Calculated properties

Formula; Space group; Theory; Result
Cd2AsSe4F; Pbcn; r2SCAN+rVV10; heat of formation -0.74 eV/atom
(0001)-oriented MgK4P2 surface; R-3m; r2SCAN; surface energy γ 0.20 J/m^2
CdMn4O5; I-4; r2SCAN+U; heat of formation -1.81 eV/atom
Ir2TiO7; P21; r2SCAN+rVV10; mean atomic volume 11.0 Å3/atom
AlBN2; R-3m; r2SCAN; "theoretical density 2.93 g/cm3; formation energy ΔE_cp relative to the most competing phases 367 meV/atom; cohesive energy per atom 5.98 eV/atom"
PtCs2I4Cl2; P42/mnm; r2SCAN; "theoretical density 4.83 g/cm3; formation energy ΔE_cp relative to the most competing phases 20 meV/atom; cohesive energy per atom 2.77 eV/atom"
CuAg2AsS4; I-42m; r2SCAN+rVV10; "theoretical density 4.86 g/cm3; formation energy ΔE_cp relative to the most competing phases 53 meV/atom; cohesive energy per atom 3.38 eV/atom"
BiAgTeSe; F-43m; HSE06; calculated E_gap 0.72 eV